DFT-PBEsol run on rhombohedral SrAu6Si [#166], (10-10) facet, 9.7 Å thin film finished: surface energy = 0.6 J/m²
DFT-PBEsol run on trigonal CsFeGaF6 [#149], (11-20) facet, 10.8 Å thin film finished: surface energy = 0.3 J/m²
hybrid DFT (HSE06) run on rhombohedral InGa2B2Sb5 [#160], (11-20) facet, 6.1 Å thin film (remark: doubtful: it includes the strain energy of another functional's geometry) finished: surface energy = 0.3 J/m²
DFT (LDA) run on cubic Co4AgSe8 [#216], (001) facet, 14.9 Å thin film (remark: doubtful: it includes the strain energy of another functional's geometry) finished: surface energy = 0.5 J/m²
DFT-PBEsol run on trigonal ordered Hg0.25Zn0.75S0.25Te0.75 [#156], (11-20) facet, 4.2 Å thin film finished: surface energy = 0.2 J/m²
DFT (r2SCAN) run on orthorhombic Fe6AlSi5 [#71], (001) facet, 11.7 Å thin film (remark: doubtful: it includes the strain energy of another functional's geometry) finished: surface energy = 2.3 J/m²
DFT (LDA) run on Mo5Ag [C2/m], (100) surface, 7.7 Å film (remark: doubtful: it includes the strain energy of another functional's geometry) finished: surface energy = 3.0 J/m²
N12 run on tetragonal Fe2Ni3Cu [#123], (110) facet, 5.3 Å thin film (remark: doubtful: it includes the strain energy of another functional's geometry) finished: surface energy = 2.4 J/m²